compound; space group; system; theory; result
Mo2ZnO7; P21, No. 4; Ag_Zn; the study of a defect (r2SCAN, against HSE06's band edges); mid-gap defect formation energy in the most favourable chemical-potential limit 0.93 eV
kyanite (Al2SiO5); -; F_i; the study of a defect (r2SCAN, against HSE06's band edges); "mid-gap defect formation energy in the most favourable chemical-potential limit 3.59 eV; formation energy of the interstitial with the Fermi level at midgap, referenced to the pure element 0.44 eV"
La2NHCl2; Ibam, No. 72; Ba_La; the study of a defect (r2SCAN, against HSE06's band edges); mid-gap defect formation energy in the most favourable chemical-potential limit 1.77 eV
c-BN; -; substitutional Zn on the B site; the study of a defect (r2SCAN, against HSE06's band edges); mid-gap defect formation energy in the most favourable chemical-potential limit 4.39 eV